DFT results

- Hf₅SrBa₄O₁₅ [#166]: r2SCAN ρ_calc 8.13 g/cm³, energy above the convex hull of competing phases 9 meV per atom, cohesive energy 7.02 eV atom⁻¹
- InBe₂Zr₂ [#127]: r2SCAN ρ_calc 6.26 g/cm³, energy above the convex hull of competing phases -24 meV per atom, cohesive energy 4.62 eV atom⁻¹, N(EF) 0.45 per eV per atom
- Mg3Ni2Zn [Fd-3m]: r2SCAN ρ_calc 4.57 g/cm³, energy above the convex hull of competing phases -1 meV per atom, cohesive energy 2.84 eV atom⁻¹, N(EF) 0.62 per eV per atom
- Au₂Y₅ [#15]: r2SCAN ρ_calc 7.02 g/cm³, energy above the convex hull of competing phases 29 meV per atom, cohesive energy 4.50 eV atom⁻¹, N(EF) 0.83 per eV per atom
- Pt₅Fe₂ [#15]: r2SCAN ρ_calc 17.59 g/cm³, energy above the convex hull of competing phases 66 meV per atom, cohesive energy 5.63 eV atom⁻¹, N(EF) 0.68 per eV per atom
- HgRhHf₄ [#123]: PBEsol ρ_calc 14.36 g/cm³, energy above the convex hull of competing phases -15 meV per atom, N(EF) 0.66 per eV per atom
- ordered BeTe₀.₅S₀.₅ [#122]: r2SCAN ρ_calc 4.06 g/cm³, energy above the convex hull of competing phases 72 meV per atom, cohesive energy 3.98 eV atom⁻¹
- Sc3ZnN [Pm-3m]: r2SCAN ρ_calc 4.21 g/cm³, energy above the convex hull of competing phases 11 meV per atom, cohesive energy 4.77 eV atom⁻¹, N(EF) 0.23 per eV per atom
- V2Ga5 [P4/mbm]: r2SCAN ρ_calc 6.92 g/cm³, energy above the convex hull of competing phases -85 meV per atom, cohesive energy 3.67 eV atom⁻¹, N(EF) 0.19 per eV per atom
- B11 AgTi [#129]: r2SCAN ρ_calc 7.55 g/cm³, energy above the convex hull of competing phases -11 meV per atom, cohesive energy 3.83 eV atom⁻¹, N(EF) 0.33 per eV per atom
- WCr₂O₆ [#60]: r2SCAN+U+rVV10 ρ_calc 6.85 g/cm³, energy above the convex hull of competing phases 65 meV per atom [expt.: WCr2O6 (P42/mnm): density = 6680 kg/m³]
- wolframite-type VInO₄ [#13]: r2SCAN ρ_calc 5.79 g/cm³, energy above the convex hull of competing phases 57 meV per atom, cohesive energy 5.30 eV atom⁻¹ [expt.: VInO4 (phase not stated): density = 4.61 g/cm³ (crystalline phase)]
- C-type AlP3O9 [Cc]: r2SCAN ρ_calc 2.94 g/cm³, energy above the convex hull of competing phases -89 meV per atom, cohesive energy 5.57 eV atom⁻¹ [expt.: density = 2.9 g/cm³ (monoclinic, single crystal, direct density measurement)]
- Tl3SiTe3 [P-1]: r2SCAN+rVV10 ρ_calc 7.29 g/cm³, energy above the convex hull of competing phases -28 meV per atom, cohesive energy 3.08 eV atom⁻¹ [expt.: density = 7.37 g/cm³ (triclinic, X-ray density from lattice parameters)]
- SnCoSi [#216]: r2SCAN ρ_calc 7.16 g/cm³, energy above the convex hull of competing phases 334 meV per atom, cohesive energy 4.20 eV atom⁻¹, N(EF) 0.41 per eV per atom
- ZrCuTlS₃ [#63]: r2SCAN ρ_calc 5.80 g/cm³, energy above the convex hull of competing phases -29 meV per atom, cohesive energy 4.59 eV atom⁻¹
- V8InC4 [C2/m]: r2SCAN ρ_calc 6.32 g/cm³, energy above the convex hull of competing phases 25 meV per atom, cohesive energy 5.91 eV atom⁻¹, N(EF) 0.67 per eV per atom
- W₃Si₄ [#139]: revTPSS ρ_calc 11.58 g/cm³, N(EF) 0.15 per eV per atom
- IrFe₇ [#229]: r2SCAN ρ_calc 9.89 g/cm³, energy above the convex hull of competing phases -5 meV per atom, cohesive energy 5.07 eV atom⁻¹, N(EF) 0.72 per eV per atom
- La₅Te₇ [#12]: r2SCAN ρ_calc 5.91 g/cm³, energy above the convex hull of competing phases 27 meV per atom, cohesive energy 4.81 eV atom⁻¹, N(EF) 0.18 per eV per atom
- ullmannite-type IrSbS: r2SCAN ρ_calc 10.26 g/cm³, energy above the convex hull of competing phases -109 meV per atom, cohesive energy 4.77 eV atom⁻¹ [expt.: density = 10.45 g/cm³ (pyrite type, 298 K, ordered, X-ray density)]
- Bi₄Mg₅Ba [#164]: r2SCAN+rVV10 ρ_calc 5.93 g/cm³, energy above the convex hull of competing phases 7 meV per atom, cohesive energy 2.69 eV atom⁻¹
- AgCdInSe3 [Cm]: r2SCAN ρ_calc 5.58 g/cm³, energy above the convex hull of competing phases 13 meV per atom, cohesive energy 2.92 eV atom⁻¹
- ordered In₀.₇₅Ga₀.₂₅Te [#121]: r2SCAN+rVV10 ρ_calc 6.19 g/cm³, energy above the convex hull of competing phases 76 meV per atom, cohesive energy 2.98 eV atom⁻¹, N(EF) 0.03 per eV per atom
- kyanite (Al₂SiO₅): r2SCAN ρ_calc 3.67 g/cm³, energy above the convex hull of competing phases -6 meV per atom, cohesive energy 6.46 eV atom⁻¹ [expt.: density = 3.59 g/cm³ (kyanite)]
- V₂CaKF₉ [#20]: r2SCAN+U ρ_calc 3.25 g/cm³, energy above the convex hull of competing phases 10 meV per atom
- SrCa3O4 [Pm-3m]: r2SCAN ρ_calc 3.83 g/cm³, energy above the convex hull of competing phases 45 meV per atom, cohesive energy 5.54 eV atom⁻¹
- ZnPt₃B [#166]: r2SCAN ρ_calc 15.42 g/cm³, energy above the convex hull of competing phases -2 meV per atom, cohesive energy 5.37 eV atom⁻¹, N(EF) 0.17 per eV per atom
- Bi₄La₂O₉ [#5]: r2SCAN ρ_calc 8.25 g/cm³, energy above the convex hull of competing phases 58 meV per atom, cohesive energy 4.92 eV atom⁻¹
- Au₆Ca₂Si₃ [#189]: r2SCAN ρ_calc 10.32 g/cm³, energy above the convex hull of competing phases -9 meV per atom, cohesive energy 4.02 eV atom⁻¹, N(EF) 0.44 per eV per atom
- Zr₃O₃N₂ [#63]: r2SCAN ρ_calc 5.06 g/cm³, energy above the convex hull of competing phases 7 meV per atom, cohesive energy 7.30 eV atom⁻¹
- Al₁₀Ru₂Y [#63]: r2SCAN ρ_calc 4.45 g/cm³, energy above the convex hull of competing phases -45 meV per atom, cohesive energy 4.61 eV atom⁻¹, N(EF) 0.25 per eV per atom